DFT results

r2SCAN meta-GGA gives SrCo2Si2 (Cmcm) a net magnetic moment of 0.00 μB per atom.

r²SCAN+U predicts that Li2FeW2O8 (P-1, no. 2) has a formation energy of -2.23 eV per atom.